When the gas-phase reaction WCl5 + Si(OH)(CH3)(OSiH3)2 → W(OSi(CH3)(OSiH3)2)Cl4 + HCl (second reactant: a molecular model of a silanol beside a methyl; surface modeled: a low-k organosilicate) is calculated with ωB97M-V//ωB97X-D3(BJ), the Eckart-barrier tunneling enhancement factor at the highest saddle point at 100 °C is 1, the Eckart-barrier tunneling enhancement factor at the highest saddle point at 200 °C is 1, the Eckart-barrier tunneling enhancement factor at the highest saddle point at 300 °C is 1 and the Eckart-barrier tunneling enhancement factor at the highest saddle point at 400 °C is 1.